{"compound": "InGaAl2N4", "space_group": "#38", "system": "ε_biax = -1.5% in the (001) plane", "method": "r²SCAN", "computed E_g [eV]": 2.15}
{"compound": "Sr2ZnO2ClBr", "space_group": "I4mm", "method": "r²SCAN", "computed E_g [eV]": 2.26}
{"compound": "ordered Hf0.5Ti0.5B2", "space_group": "#191", "system": "2/2 superlattice", "method": "r²SCAN", "computed E_g [eV]": 0.00}
{"compound": "MgSc2HfO6", "space_group": "#146", "method": "GW (G0W0@HSE06)", "computed E_g [eV]": 7.46}
{"compound": "KLi2SbS4", "space_group": "#121", "method": "HSE06", "computed E_g [eV]": 3.30}
{"compound": "RbLiMoO4", "space_group": "#82", "method": "HSE06", "computed E_g [eV]": 6.07}
{"compound": "In2Ga2S3Se", "space_group": "#156", "method": "r²SCAN", "computed E_g [eV]": 1.43}
{"compound": "Zr5VAu2", "space_group": "#115", "method": "rev-vdW-DF2", "remark": "not the ground state", "computed E_g [eV]": 0.00}
{"compound": "Cu5Bi", "space_group": "#12", "method": "WC", "computed E_g [eV]": 0.00}
{"compound": "PdNiSi2", "space_group": "Cm", "method": "GGA-PBEsol", "computed E_g [eV]": 0.00}
{"compound": "ScAlN2", "space_group": "R3m", "system": "at 4 GPa", "method": "HSE06", "computed E_g [eV]": 4.20}
{"compound": "Zn2GaPN4", "space_group": "#82", "method": "M06-SX", "computed E_g [eV]": 4.27}